crystal, space group, theory, "energy of mixing ΔE_mix (reference states: SiGe and SiC, both in space group P63mc) [meV/atom]"
Si2GeC, "Cm, No. 8", PET-MAD-S 1.6 (machine-learned potential), 443.4